Computed values

formula, space group, case, functional, remark, calculated lowest direct bandgap [eV]
Hg₃STe₂, "Imm2, #44", "(100) surface plane, 6.7 Å slab", vdW-DF-cx, -, 0.754
ZrSnSe₄, "P2₁/m, #11", "atomically thin sheet, 2 ML", DFT-LDA, -, 0.896
Cu₂GaAsSe₄, "I-42m, #121", "(100) surface plane, 5.7 Å slab", N12-SX, -, 0.574
ordered AlP₀.₆As₀.₄, -, "(010) surface slab, parent-cubic {110} orientation, with a thickness of about 8 Å", DFT (PBEsol), -, 1.381
Ba₃ZnN₂O, "P4/mmm, #123", "(110) surface plane, 14.4 Å slab", r2SCAN meta-GGA, -, 0.616
BaTeO4, P21/c, "(001) surface, 6.8 Å film", sX-LDA, -, 4.170
ScBi₃O₆, "P2₁/c, #14", "(010) surface plane, 9.2 Å slab", DFT (PBEsol), -, 2.230
SnGeTe2, Pmc21, "sheet, 1 layer", MGGAC, -, 1.298
KScTi₂O₆, "C2/c, #15", -, r2SCAN meta-GGA, -, 3.845
KTlCl₄, "I4₁/a, #88", -, DFT (PBEsol), -, 2.349
Al₂CS, "I-42d, #122", "(110) surface plane, 10.6 Å slab", HISS, -, 2.574
Hf₂CN₄, "P-3m1, #164", "(11-20) surface plane, 5.3 Å slab", HSE06 hybrid DFT, -, 2.857
TlCdInBr₆, "P312, #149", "(11-20) surface plane, 7.0 Å slab", HISS, -, 4.497
Hf₃SSe₂Te₃, "R3, #146", -, r2SCAN+D3(BJ), doubtful: the gap is so narrow that the bands may be crossed or inverted, 0.917
Ga₂SSeTe, "Cc, #9", -, sX-LDA, -, 2.162
Ag2HgSiSeTe3, Cm, "(010) surface, 13.1 Å film", HISS, -, 1.827